First-principles data

- RuTi (Pm-3m, No. 221), Ge dopant on a Ru site, element-rich limits at μi = μi(pure element) or where a vacancy formation energy reaches zero, other compounds neglected: RPBE on r²SCAN geometries (remark: not checked against measurements) solution energy of Ge under Ru-rich conditions, relative to bulk Ge 1.18 eV, solution energy of Ge under Ti-rich conditions, relative to bulk Ge -0.30 eV
- V2AlC (P63/mmc, No. 194), Ir dopant on a C site: RPBE on r²SCAN geometries (remark: not checked against measurements) solution energy of Ir relative to bulk Ir and diamond 5.04 eV
- Ti2N (P42/mnm, No. 136), phosphorus trapped by the titanium vacancy, V_Ti-trapped P, 5 Ti/1 N coordination, host N relaxed away from lattice sites, V_Ti formation counted, referenced to P2(g) and pure Ti: RPBE on rescaled r²SCAN geometries (remark: not checked against measurements) solution energy E_sol excluding zero-point energy 2.23 eV, solution energy including r2SCAN zero-point energy 2.27 eV
- TiSi (Pnma, No. 62), W dopant on a Si site: RPBE on r²SCAN geometries (remark: not checked against measurements) defect formation energy of dissolved W, chemical potentials fixed by bulk W and bulk Si 3.10 eV
- Co (Fm-3m, No. 225), P interstitial defect, FM host, energetically favoured site, with P2 gas as the P source: PBEsol on rescaled RPBE geometries (remark: not checked against measurements) solution energy E_sol excluding zero-point energy 0.12 eV, dissolution energy with RPBE zero-point correction 0.17 eV
- GeSe2 glass, one HF molecule, lowest-energy site in one cell, centered 3.03 Å from the nearest atom of the pristine glass, shortest contact H–Se 2.18 Å: r²SCAN+rVV10 (remark: not checked against measurements; a learned potential made the glass) E(host + dissolved gas) − E(host) − E(free gas) -0.55 eV, ZPE correction to the solution energy 0.05 eV
- Nb2N (P-31m, No. 162), Cd dopant on a Nb site, element-rich limits at μi = μi(pure element) or where a vacancy formation energy reaches zero, other compounds neglected: DFT (r2SCAN) (remark: not checked against measurements) solution energy of Cd under Nb-rich conditions, relative to bulk Cd 3.08 eV, solution energy of Cd under N-rich conditions, relative to bulk Cd 1.50 eV
- RuO2 (P42/mnm, No. 136), argon trapped by the ruthenium vacancy, 6-fold O-coordinated Ar, E_f(V_Ru) included, relative to Ar(g) and removed Ru in its elemental phase: r²SCAN+rVV10 on rescaled r²SCAN geometries (remark: not checked against measurements; run without spin, though r2SCAN would give the crystal moments) solution energy E_sol excluding zero-point energy 7.40 eV, solution energy including r2SCAN zero-point energy 7.45 eV